Calculated properties

TiCpCl adsorbed on Si-terminated TiSi(210) (axes b < c < a) | rev-vdW-DF2 (remark: this method missed its lab check) | formation energy taking Ti(s), CH4(g), HCl(g) and H2(g) as the reference states 1.76 eV
HBr adsorbed at the a-Si3N4 surface with 4.3 nm⁻² NH2 and 4.3 nm⁻² NH, coverage 0.86 per nm², reacted: split into Br (unbound) and H (on N), 1 Br-H bond opened | RPBE-D3//r²SCAN+rVV10 (remark: not checked against measurements; one small patch, and a learned potential made the glass; the surface is metastable, as it has a lower form; other products may be lower) | ΔE_ads, reactive, from the gas phase (exothermic < 0) -1.47 eV
zirconium disilicide (ZrSi2) (Cmcm, #63), substitutional O (O_Si) in the off-centre configuration, Si (4c), 1NN: Si, 2.39 Å | PBEsol + defect scattering theory (remark: not checked against measurements) | isotropic average of the dilute-limit defect resistivity per at.% 50.5 μΩ cm per at.%
pair of neutral Na and Si atoms in vacuum, lowest state found, referenced to the free atoms | scalar-relativistic LDA (remark: not checked against measurements) | interatomic potential energy U(r) at r = 0.35 Å 1017.9 eV | interatomic potential energy U(r) at r = 0.4 Å 734.6 eV | interatomic potential energy U(r) at r = 0.45 Å 552.5 eV | interatomic potential energy U(r) at r = 0.5 Å 431.9 eV | interatomic potential energy U(r) at r = 0.6 Å 269.8 eV | interatomic potential energy U(r) at r = 0.7 Å 156.5 eV
amorphous SiO2 with a methylated surface, used as a model of SiOCH, having 2.8 Si-CH3 and 1.4 OH per square nanometer, methanethiol adsorbed, cell footprint 1.45 nm² | optB88-vdW//r²SCAN+rVV10 (remark: not checked against measurements; one patch of a glass that a learned potential made; the slab may have a lower form) | molecular adsorption energy, E(surface + molecule) − E(surface) − E(molecule) -0.66 eV
indium gallium zinc oxide (InGaZnO4) (P2/m, #10), Cr on the Ga site (CrGa), Ga and Zn ordered in rows, charge +1, spin 1, about Cs symmetry, nucleus: Zn with 4 O at 1.96 to 2.01 Å, 3.23 Å from the atom with the most spin, mean of 2 alike | DD-PBE0 on HSE06 geometries | CQ(⁶⁷Zn) -7.24 MHz | spin-up minus spin-down electron count in the atom's Voronoi cell 0.003 electrons
CH2NH(a) → CH2N(a) + H(a) on Al3Sc(111)-Al/Sc | r²SCAN+rVV10//rev-vdW-DF2 (remark: the same calculation in rev-vdW-DF2 missed its lab check) | reaction barrier measured from the adsorbed reactant 1.52 eV | transition-state energy relative to the gas-phase reactant -0.79 eV
aluminium nitride (AlN), As on the Al site (AsAl), net charge +1, electron spin 1/2, roughly Cs local symmetry | DD-PBE0 on HSE06 geometries (remark: this charge is never the stable one) | N↑ − N↓ summed over all Al atoms 0.08 electrons | N↑ − N↓ summed over all As atoms 0.20 electrons | N↑ − N↓ summed over all N atoms 0.72 electrons
gas-phase reaction ZnMe(vinyl) → ZnMe + vinyl | PBE0-D3(BJ) | Zn-C internuclear distance to the outgoing ligand in the undissociated reactant 1.915 angstrom | Wiberg-Mayer bond order to the leaving group (total) 0.52 | relaxed bond force constant k_relaxed for the bond that dissociates 241 N/m | Bader charge of the leaving ligand in the reactant -0.44 e | non-ZPE-corrected dissociation energy to fragments in their unrelaxed geometries 366 kJ/mol
gadolinium-doped wurtzite Ga0.75Sc0.25N (16.7% of cation sites), cell and ions relaxed to zero stress, single Ga28Sc12Gd8N48 SQS cell | r²SCAN+rVV10 (remark: not checked against measurements) | kt² 14.2 %
BaZnSn (P6_3/mmc, #194), cell and coordinates from the r²SCAN meta-GGA | r²SCAN + Boltzmann transport with a constant relaxation time (remark: this method missed its lab check on Hall coefficients for a constant mean free path; the mean Hall coefficient's sign depends on the scattering that is assumed; so anisotropic that a polycrystal's value can lie far from the mean) | normal Hall coefficient at 295 K (low field along a, negative for n-type conduction) 28.0 ×10⁻¹⁰ m³/C | low-field ordinary Hall coeff. (295 K, B ∥ c, n-type negative) 164 ×10⁻¹⁰ m³/C | directional mean of the ordinary Hall coefficient for ωcτ ≪ 1 at 295 K (RH < 0 for electrons) 73.2 ×10⁻¹⁰ m³/C
vacant O site with 2 N occupying 2 adjacent O sites, near the amorphous Al2O3/amorphous InGaZnO4 interface, distance from interface 2 into the amorphous Al2O3: 0.4 Å | DFT-HSE06 (remark: one site in one model) | spin-only total magnetic moment of the supercell, charge state +3 1 μB | highest Hirshfeld atomic spin density, on N, q = +3 0.51 μB
clean Pt(111), HfCl4 adsorbed on a full inhibitor layer of bis(dimethylamino)dimethylsilane (bound by SiMe2(NMe2)2 → SiC6H17N2* + ½ H2; 1.2 per nm²), cell footprint 1.67 nm² | transition-state theory on rev-vdW-DF2//r²SCAN+rVV10 (remark: not checked against measurements; with estimated vibrations) | Arrhenius parameter Ea of molecular desorption at 250 °C 2.27 eV | lg(k_des/s⁻¹), molecular desorption, T = 150 °C -9.8 | lg(k_des/s⁻¹), molecular desorption, T = 250 °C -4.7 | lg(k_des/s⁻¹), molecular desorption, T = 350 °C -1.2
AlH(CH3)2Cl(a) → AlH(CH3)2(a) + Cl(a) on IrAl(110)-Al/Ir | RPBE//rev-vdW-DF2 (remark: a bond is so stretched that an adsorbate may be little more than its pieces) | reaction barrier measured from the adsorbed reactant 0.39 eV
TiN (100), bare, reaction RuCp2 → C10H9Ru* + H* (by C-H scission, on the surface's metal atoms; RuCp2 = bis(cyclopentadienyl)ruthenium) at a full inhibitor layer of acetic acid (bound by AcOH → C2H3O2* + ½ H2; 5.6 per nm²), 1.78 nm² supercell, gas pressure 10 Pa | transition-state theory on rev-vdW-DF2//r²SCAN+rVV10 (remark: not checked against measurements; from a constrained structure, not a true saddle; the final products' energy is unknown; with estimated vibrations) | log10 of the net rate per site in s⁻¹ at 150 °C, for this reaction in the absence of competing ones -55.1 | log10 of the net rate per site in s⁻¹ at 250 °C, for this reaction in the absence of competing ones -44.5 | log10 of the net rate per site in s⁻¹ at 350 °C, for this reaction in the absence of competing ones -37.3
gas-phase dissociation SbPhCl2⁺ → SbCl2⁺ + Ph | ωB97M-V//ωB97X-D3(BJ) (remark: not checked against measurements) | dissociation energy at 0 K 2.25 eV
isolated Rh atom on defective free-standing ML 1H-TaS2 (one V_S, upper S sublayer) | r²SCAN+rVV10 on rev-vdW-DF2 geometries (remark: not checked against measurements; noisy, as this method makes the sheet falsely magnetic) | energy barrier for penetration through the sheet from above, measured from the landing site 2.21 eV | penetration barrier from below, relative to the landing site 2.33 eV
Sc dopant on the Hf site at the 180° (100) domain wall in orthorhombic Pca2_1 HfO2, tetragonal mode preserved across the wall, polar layers in registry, charge state -1, defect at (0, 0, 0) in the nonpolar parent cell, one defect per 51 Å² of wall | LDA on r²SCAN+rVV10 geometries (remark: not checked against measurements; the fixed cell favours places midway through a step; uncorrected for its images' field, which can attract the wall) | trapping energy of the defect at the domain wall, positive if attractive 0.031 eV
SiH3Cl adsorbed on the (110) facet of Mo5Si3 with Si as the terminating layer | detailed balance with unit sticking on RPBE//rev-vdW-DF2 (remark: the same calculation in rev-vdW-DF2 missed its lab check on binding energies) | log₁₀ of the desorption rate coefficient in s⁻¹ at 200 °C 10.9 | log₁₀ of the desorption rate coefficient in s⁻¹ at 300 °C 11.8 | log₁₀ of the desorption rate coefficient in s⁻¹ at 400 °C 12.4
polar o-phase (Pca21) Hf0.5Zr0.5O2 (101) film with 8 layers of metal ions and vacuum on both sides, c-axis polarization, plane-by-plane Hf/Zr alternation, top and bottom each with 2 × (2 F in place of one O) per 37 Å² cell | r²SCAN+rVV10 (remark: not checked against measurements; it may have no barrier to the lower form; only metastable) | relative change in interlayer spacing from the bulk value for cation layers 7 and 8 (layer 1 at the positive face of the polarisation) -4.2 %
wurtzite GaN (P63mc), interstitial Rh, net spin 1 μB at charge 0 and 0 μB at charge -1, in a metastable form at charge 0 | DD-r²SCAN (remark: from an extrapolated curve; such barriers missed their lab check, and real ones can be far lower) | classical hole capture barrier at charge -1 from the configuration coordinate diagram 2.19 eV
aqueous cleavage of the Si-O bond of Si(OSiH3)F2-OSiH3 (a cluster model of SiO2) by water (helped by NH4⁺), 1 M etchant, 3 more waters treated explicitly, associative channel | r²SCAN-D4/SMD//B3LYP-D4 (remark: this method missed its lab check; the change with temperature is unreliable) | log10 k (Eyring, per bond, k in s⁻¹, 80 °C, 1 M etchant) 3.4
3C-carborundum (F-43m, #216), Au on the C site (AuC), [defect] = 1×10²⁰ cm⁻³, q = +3, ignoring scattering from mobile carriers | PBEsol (partly with r²SCAN force constants) + T-matrix and Boltzmann transport (remark: the same calculation in r2SCAN missed its lab check on dopants that give free carriers; the defect's scattering is probably a little low; from a small supercell, whose images affect the defect strongly) | phononic thermal conductivity kph at 200 K 175 W/mK | phononic thermal conductivity kph at 400 K 129 W/mK | phononic thermal conductivity kph at 600 K 100 W/mK
gaseous TiCl2(NH3), name: amminedichlorotitanium | ωB97M-V//ωB97X-D3(BJ) (remark: a ground state's spin is unsure; spin-contaminated) | energy change of the anion on relaxation from the neutral geometry -0.07 eV